DFT results

With GGA-PBEsol, we obtain for a free-standing 1.25 nm diameter [100] nanowire of platinum (Pt) in No. 225 (32 atoms per repeat) a mean change in bond length on relaxing from the ideal cut of -1.3 % and a largest distance between nuclei across the wire of 11.0 Å.
Calculations on a free-standing 0.48 nm diameter [001] nanowire of copper dialuminide (CuAl₂) in No. 140 (6 atoms per repeat, as Al4Cu2) with r²SCAN yield a mean change in bond length on relaxing from the ideal cut of -4.0 % and a largest distance between nuclei across the wire of 3.5 Å.
With GGA-PBEsol, we obtain for a free-standing 0.56 nm diameter [10-10] nanowire of cobalt (Co) in No. 194 (10 atoms per repeat) a mean change in bond length on relaxing from the ideal cut of -3.2 % and a largest distance between nuclei across the wire of 5.0 Å.
Calculations on a free-standing 0.63 nm diameter [110] nanowire of iridium (Ir) in No. 225 (6 atoms per repeat) with r²SCAN (remark: the relaxation wasn't fully converged; magnetic here, unlike the bulk, perhaps spuriously) yield a mean change in bond length on relaxing from the ideal cut of -2.9 % and a largest distance between nuclei across the wire of 5.5 Å.
Calculations on a free-standing 0.58 nm diameter [100] nanowire of rhodium aluminide (RhAl) in No. 221 (6 atoms per repeat, as Al3Rh3) with r²SCAN yield a mean change in bond length on relaxing from the ideal cut of -3.3 % and a largest distance between nuclei across the wire of 4.4 Å.
Calculations on a free-standing 1.28 nm diameter [110] nanowire of W in Im-3m (36 atoms per repeat) with r²SCAN (remark: magnetic here, unlike the bulk, perhaps spuriously) yield a mean change in bond length on relaxing from the ideal cut of -1.8 % and a largest distance between nuclei across the wire of 11.5 Å.